First-principles data

Calculations on Ta4Fe2N (No. 227) with r²SCAN yield a D(EF) of 0.42 per eV per atom. Calculations on CuCoMnSe3 (P21/m) with r2SCAN+rVV10 yield a Se 4p orbital occupancy per atom of 4.6 and a centroid of the occupied Se 4p PDOS (EF = 0) of -3.32 eV. With r2SCAN+rVV10, we obtain for C7H7NO2S (P21/c) an energy above the convex hull of 399 meV per atom, a cohesive energy of 4.71 eV/atom and a crystallographic density Dx of 1.58 g/cc. Calculations on C10H8Br2N2Pb (No. 15) with r2SCAN + SOC yield a band gap Eg including spin-orbit coupling (r2SCAN) of 1.96 eV. Calculations on CaGeF4 (No. 38) with r²SCAN yield a modulus of rigidity of 28.0 GPa, a Young's modulus of 73.6 GPa, a Poisson's coefficient ν of 0.32, a crystallographic density Dx of 3.71 g/cc, a modulus of hydrostatic compression of 65.6 GPa and an AU of 0.33. Calculations on K2YbCdAs2 (No. 115) with r2SCAN+rVV10 shifted to the HSE06 gap yield a refractive index n (λ → ∞) of 2.79, an ε∞ of 7.77, a refractive index at 589 nm of 2.55, a static electronic birefringence of 0.217, a birefringence value (Δn) at λ = 589 nm of 0.072 and a direct absorption edge (α = 1 μm⁻¹) of 1.15 eV. With r2SCAN+rVV10, we obtain for DyAgTe2 (No. 113) a centroid of the occupied Te 5p PDOS (E_VBM = 0) of -2.60 eV. With r2SCAN+U, we obtain for Sr2MnSi2O7 melilite a bulk elastic modulus of 91 GPa. Calculations on CrAl3 (No. 139) with r²SCAN yield a CIELAB lightness L* of 79, a redness (a*) of 0.00, a CIELAB b* of -1 and a CIELAB chroma C* of 1. Calculations on SrMg2V2O8 (No. 110) with r²SCAN yield a bulk elastic modulus of 91 GPa. Calculations on Sr4Zr3O10 (No. 61) with r²SCAN yield a ratio of bulk to shear moduli (K/G) of 1.97, a longitudinal speed of sound of 6.76 km s⁻¹, a shear-wave speed cs of 3.72 km s⁻¹, a mean acoustic wave velocity of 4.15 km s⁻¹, a θ_Debye of 506 K and a minimum lattice contribution to the thermal conductivity of 1.3 W/mK. With r2SCAN+rVV10, we obtain for C11H13NO3S (No. 2) a magnitude of the S quadrupole coupling constant of 9.75 MHz and a max. NQR freq. (S) of 4.89 MHz.